Compound; Symmetry; Functional; Result
MnBiSe₂; R-3m; r2SCAN+rVV10; "average partial charge on bismuth by Bader partitioning 0.39 e; average partial charge on manganese by Bader partitioning 1.18 e; average partial charge on selenium by Bader partitioning -0.79 e"
Pd₆CrTi; P4/mmm; r2SCAN; "average partial charge on titanium by Bader partitioning 1.60 e; average partial charge on chromium by Bader partitioning 0.98 e; average partial charge on palladium by Bader partitioning -0.43 e"
Zn₃TiMg; P-1; r2SCAN; "average partial charge on magnesium by Bader partitioning 1.54 e; average partial charge on titanium by Bader partitioning 1.02 e; average partial charge on zinc by Bader partitioning -0.85 e"
Ni₂FeTi; P4/mmm; r2SCAN; "average partial charge on titanium by Bader partitioning 1.37 e; average partial charge on iron by Bader partitioning -0.13 e; average partial charge on nickel by Bader partitioning -0.62 e"
TiMnIrZn; F-43m; r2SCAN; "average partial charge on titanium by Bader partitioning 1.37 e; average partial charge on manganese by Bader partitioning 0.42 e; average partial charge on iridium by Bader partitioning -1.88 e; average partial charge on zinc by Bader partitioning 0.08 e"
In₂Ir₂Sr; P2₁/m; r2SCAN; "average partial charge on strontium by Bader partitioning 1.43 e; average partial charge on iridium by Bader partitioning -1.18 e; average partial charge on indium by Bader partitioning 0.47 e"
RbYSe2; P63/mmc; r2SCAN+rVV10; "average partial charge on rubidium by Bader partitioning 0.79 e; average partial charge on yttrium by Bader partitioning 1.98 e; average partial charge on selenium by Bader partitioning -1.38 e"
PtNi₃La₄; Pmm2; r2SCAN; "average partial charge on lanthanum by Bader partitioning 1.24 e; average partial charge on nickel by Bader partitioning -1.10 e; average partial charge on platinum by Bader partitioning -1.64 e"